Simulation summary

- otavite (CdCO3) [R-3c], +1.5% biaxial strain in the (10-10) plane: PET-OMAD-S (machine-learned potential) elastic strain energy 1.997 meV atom⁻¹, mean biaxial stress (tension positive) 1.866 GPa
- TaSi5C6 [P3m1, #156], -0.8% biaxial strain in the (11-20) plane: PET-OMat-S (machine-learned potential) elastic strain energy 2.229 meV atom⁻¹, mean biaxial stress (tension positive) -4.012 GPa
- In2GaAlAs4 [Pmm2], -0.8% biaxial strain in the (100) plane: PET-MAD-S 1.6 (machine-learned potential) elastic strain energy 1.263 meV atom⁻¹, mean biaxial stress (tension positive) -0.989 GPa
- zinc-blende CdTe [F-43m], -0.8% uniaxial strain along [001]: Stillinger-Weber (force field) elastic strain energy 0.222 meV atom⁻¹, σ (uniaxial, tension positive) -0.257 GPa
- CaF2-type CoSi2, +1.5% shear strain between [001] and [110]: GFN1-xTB (tight binding) elastic strain energy 0.575 meV atom⁻¹, shear stress 0.842 GPa
- Ta2O5 [Pmmn, #59], +1% biaxial strain in the (001) plane: PET-OMAD-S (machine-learned potential) (remark: doubtful) elastic strain energy 4.732 meV atom⁻¹, mean biaxial stress (tension positive) 5.365 GPa
- ZnPb3O4 [P4mm], -0.5% uniaxial strain along [100]: PET-OMAD-S+D3(BJ) (machine-learned potential) elastic strain energy -0.041 meV atom⁻¹, σ (uniaxial, tension positive) 0.046 GPa
- In5Ag4Au3 [Cm, #8], -0.75% biaxial strain in the (010) plane: optB88-vdW (remark: doubtful) elastic strain energy 0.932 meV atom⁻¹